At the WC level, BeCo$_2$Si (space group P4/mmm) shows a density of states within about 0.2 eV of the Fermi level of 0.415 states/eV per atom and a mean Fermi velocity of 2.645 10⁵ m/s.